Calculated properties

With DFT-r2SCAN, we obtain for an α-In₂Se₃-type single layer of AlInSeTe₂ whose five atomic planes run Te, Al, Se, In, Te from the bottom up (relative to the polar form with its fourfold metal at the bottom, AbCaB form (both metals sixfold, middle anion centred), on the polar lattice) (remark: not checked against measurements) an energy relative to the polar form of 741.69 meV per 5-atom cell. With r2SCAN+rVV10, we obtain for an α-In2Se3-type monolayer of In2S2Se (S-In-Se-In-S from the bottom) (lowest form kept from a search in a 3×1 cell, on the polar form's lattice, space group P1) (remark: not checked against measurements; only roughly relaxed, and may have returned to the polar or another known form) an energy relative to the polar form of -71.00 meV per 5-atom cell, a magnitude of the electrostatic potential step across it of 0.01 V and a thickness between its outer atomic planes of 6.18 Å. Calculations on an α-In₂Se₃-type Ga₂SeTe₂ monolayer ordered Se-Ga-Te-Ga-Te upward (AbBaC polar variant clamped to the reference lattice, the reference being the polar form with tetrahedral metal at the bottom) with DFT-r2SCAN (remark: not checked against measurements; rough, as the gap is nearly or fully closed; the gap closes away from the polar form, so it's sensitive to the k-mesh; the polar form is unstable) yield an energy relative to the polar form of 0.45 meV per 5-atom cell. Calculations on α-In₂Se₃-type monolayer Ga₂SSe₂ (Se-Ga-S-Ga-Se, bottom to top) (in a form with sixfold metals and the middle anion centred (AbCaB), on its own relaxed lattice) with r2SCAN+rVV10 (remark: not checked against measurements) yield an energy relative to the polar form of 552.87 meV per 5-atom cell.